Calculated properties

compound & symmetry & method & remark & result \\
\hline
barium calcium chloride (Ba3CaCl8) & No. 221 & DFT (PBE) & - & second-order elastic constant C44 5.64 GPa; VRH Poisson's ratio 0.361; polycrystalline longitudinal elastic wave velocity vl 3.690 km s⁻¹; S-wave velocity of the polycrystalline material 1.723 km s⁻¹; Debye characteristic temperature from elastic data 183.1 K \\
aluminum monoxycarbide & No. 216 & HSEsol & doubtful: it includes the strain energy of another functional's geometry & energy difference ΔE with respect to the R3m ordered configuration 8.607 meV per atom \\
intermetallic Fe4Co3Pd & No. 229 & DFT-LDA & - & spin polarization near EF -60.20 %; largest atomic spin magnetic moment 2.639 Bohr magnetons \\
SnSi4C5 & No. 160 & DFT (PBEsol) & - & hole eff. mass (directional harmonic avg.) 0.605 mₑ \\